Calculated properties

SCAN+rVV10 run on CdZn5S3Se3 (Cm), neutral S-on-Se antisite (site 3 of 3), 36-atom cell, from the pure elements (remark: doubtful: it includes the strain energy of another functional's geometry) finished: energy of formation = -0.29 eV
hybrid DFT (HSE06) run on AlRh2Ti (I4/mmm), Ti_Al× center, 32-atom cell, μ_i = μ_i(pure element) (remark: doubtful: it includes the strain energy of another functional's geometry) finished: energy of formation = 1.51 eV
hybrid DFT (HSE06) run on SrLaGa2 (P-1), neutral Sr interstitial, 32-atom cell, from the pure elements (remark: doubtful: it includes the strain energy of another functional's geometry) finished: energy of formation = 2.17 eV
N12 run on CoNa4O4 (P-1), Va_Na× center (site 1 of 4), 36-atom cell, μ_i = μ_i(pure element) (remark: not the ground state; doubtful: it includes the strain energy of another functional's geometry) finished: energy of formation = 2.34 eV
r²SCAN+D3(BJ) run on PtIr3Ge4 (Pm), Va_Ir× center (site 1 of 3), 32-atom cell, μ_i = μ_i(pure element) (remark: doubtful: it includes the strain energy of another functional's geometry) finished: energy of formation = 1.04 eV
rev-vdW-DF2 run on Hf6CN (P-31c), neutral H interstitial, 32-atom cell, from the pure elements (remark: doubtful: it includes the strain energy of another functional's geometry) finished: energy of formation = -0.71 eV
DFT (r2SCAN) run on MoTaS2Se2 (P3m1), Mo_Se× center (site 1 of 4), 36-atom cell, μ_i = μ_i(pure element) (remark: doubtful: it includes the strain energy of another functional's geometry) finished: energy of formation = 4.63 eV
PET-OMat-S+D3(BJ) (machine-learned potential) run on Ac2SH4 (R-3m), Va_S× center, 49-atom cell, μ_i = μ_i(pure element) finished: energy of formation = 5.15 eV
hybrid DFT (HSE06) run on ordered Mg0.4Cd0.6Se0.6Te0.4 (Cm), Te_Se× center (site 3 of 3), 30-atom cell, μ_i = μ_i(pure element) (remark: doubtful: it includes the strain energy of another functional's geometry) finished: energy of formation = 0.48 eV
hybrid DFT (HSE06) run on CrTi2Zr2N5 (I4/mmm), Va_N× center (next to 1 Cr, 1 Ti and 4 Zr), 50-atom cell, μ_i = μ_i(pure element) (remark: doubtful: it includes the strain energy of another functional's geometry) finished: energy of formation = 2.76 eV
DFT (r2SCAN) run on Au6Zr2Sc (C2/m), Sc_Au× center (next to 5 Au, 3 Sc and 2 Zr), 27-atom cell, μ_i = μ_i(pure element) finished: energy of formation = 0.98 eV
DFT (r2SCAN) run on ordered Ge0.8Si0.2 (Cm), Va_Si× center (site 2 of 2), 50-atom simulation cell, Ge-rich chemical potentials (remark: doubtful: the cells may differ in a second way, such as a distortion that only some of them made, so their differences needn't come from the stated change) finished: energy of formation = 3.13 eV